DFT results

[r2SCAN + spin-orbit coupling] NbY2KO6 (space group C2/m): valence spin splitting = 0.00 meV, valence spin splitting coefficient α = 0.00 eV Å, conduction spin splitting = 0.00 meV, conduction spin splitting coefficient α = 0.00 eV Å
[r2SCAN + spin-orbit coupling] Sn4Ca4Ba3 (space group Immm): valence spin splitting = 0.00 meV, valence spin splitting coefficient α = 0.00 eV Å, conduction spin splitting = 0.00 meV, conduction spin splitting coefficient α = 0.00 eV Å
[r2SCAN + spin-orbit coupling] ZrMg2S4 (space group P4122): valence spin splitting = 0.00 meV, conduction spin splitting = 0.00 meV
[r2SCAN + spin-orbit coupling] C8H8CuF6N4Sb (space group P-1): valence spin splitting = 0.00 meV, valence spin splitting coefficient α = 0.00 eV Å, conduction spin splitting = 0.00 meV, conduction spin splitting coefficient α = 0.00 eV Å
[r2SCAN + spin-orbit coupling] V2K4O5S2 (space group C2/m): valence spin splitting = 0.00 meV, valence spin splitting coefficient α = 0.00 eV Å, conduction spin splitting = 0.00 meV, conduction spin splitting coefficient α = 0.00 eV Å
[r2SCAN + spin-orbit coupling] C11H14OS (space group P-1): valence spin splitting = 0.00 meV, valence spin splitting coefficient α = 0.00 eV Å, conduction spin splitting = 0.00 meV, conduction spin splitting coefficient α = 0.00 eV Å
[r2SCAN + spin-orbit coupling] HfInCuS3 (space group P21/m): valence spin splitting = 0.00 meV, valence spin splitting coefficient α = 0.00 eV Å, conduction spin splitting = 0.00 meV, conduction spin splitting coefficient α = 0.00 eV Å
[r2SCAN + spin-orbit coupling] C10H9NO5S (space group P-1): valence spin splitting = 0.00 meV, valence spin splitting coefficient α = 0.00 eV Å, conduction spin splitting = 0.00 meV, conduction spin splitting coefficient α = 0.00 eV Å